CdZn$_{3}$S$_{4}$ (space group Cm), (010) face, 9.6 Å thick
functional: r2SCAN
surface energy: 0.44 J/m2

antiperovskite Fe$_{3}$PtN
functional: SCAN
magnetic moment: 1.76 μB/atom
expt.: saturation moment per atom = 1.55 μB

NaIn$_{2}$BiI$_{6}$ (space group R3), substitutional Br impurity at the I site (site 1 of 2), Br doping level: 16.7%
functional: HSE06
lattice constant c: 21.41 Å
mean distance from the doped site to its 4 nearest neighbours: 3.189 Å
change in volume per atom: -3.331 %

Ti$_{5}$Ru$_{6}$Al (space group Immm), neutral C interstitial, periodic cell with 24 atoms
functional: r2SCAN+SOC
density of states within about 0.4 eV of the Fermi level: 0.342 states/eV per atom

BaPdAs (space group P-6m2), (11-20) surface, 6.5 Å film
functional: PBEsol+SOC
surface energy: 0.92 J/m2

GaAl2N3 (space group I-4m2), neutral Ga-on-N antisite (next to 2 Al and 2 Ga), 54-atom cell
functional: HLE16
net spin moment of the cell: 1.999 μB
largest spin moment on one atom: 0.636 μB

Tl$_{2}$MnSnTe$_{4}$ (space group I$\bar{4}$2m), neutral antisite Te on the Sn sublattice, 32-atom supercell, elemental reference states
functional: SevenNet-l3i5 (machine-learned potential)
remark: not the ground state
formation energy: 0.83 eV

SrIrCuZn (space group R3m), (11$\bar{2}$0) face, 10.7 Å thick
functional: PET-MAD-S 1.6 (machine-learned potential)
surface energy: 1.21 J/m2

Y$_{2}$Pd$_{6}$B (space group R$\bar{3}$m)
functional: PBEsol
bulk modulus: 156 GPa

CaFeCoC$_{2}$ (space group I$\bar{4}$m2)
functional: r2SCAN+SOC
density of states within about 0.4 eV of the Fermi level: 0.401 states/eV per atom

LaCo$_{2}$SiP (space group I4mm)
functional: M06-SX
largest spin moment on one atom: 1.105 μB

SeO2 (space group Pmc21)
functional: rVV10
lattice constant a: 5.201 Å
lattice constant b: 4.557 Å
lattice constant c: 7.421 Å

RbCaBrI$_{2}$ (space group P2$_{1}$/m)
functional: PBEsol
transverse speed of sound in a polycrystal: 1.207 km/s
elastic Debye temperature: 116.4 K

KIrSe$_{2}$ (space group R$\bar{3}$m), (11$\bar{2}$0) face, 11.6 Å thick
functional: PBEsol
electron affinity: 3.30 eV

Ca$_{2}$MgPd$_{2}$ (space group Immm)
functional: SevenNet-l3i5 (machine-learned potential)
formation energy: -0.67 eV/atom

SnGe$_{2}$ (space group I$\bar{4}$m2), (100) face, hydrogen-terminated film, 6.3 Å thick
functional: r2SCAN
surface energy relative to the bulk and H2 molecules: 0.375 J/m²